First-principles data

According to transition-state theory on optB88-vdW//r2SCAN+rVV10 (no better than guessing on published processes), the initial uptake of tricarbonyl(2,3-dimethylbutadiene)ruthenium with no inhibitor on bare Ru(0001) versus chlorinated monoclinic HfO2(-111), with 2.3 terminal Cl and 6.9 bridging Cl per nm² (precursor pressure of 10 Pa) (remark: r2SCAN+rVV10 missed its lab check on sticking probabilities; first steps on ideal surfaces, not a film's selectivity; this approach missed its lab check on selectivity; uptake on Ru(0001) may be too high) has a log10 of the uptake rate on Ru(0001) over that on chlorinated HfO2 (150 °C) of 15.5, a log10 of the uptake rate on Ru(0001) over that on chlorinated HfO2 (250 °C) of 13.3 and a log10 of the uptake rate on Ru(0001) over that on chlorinated HfO2 (350 °C) of 11.8.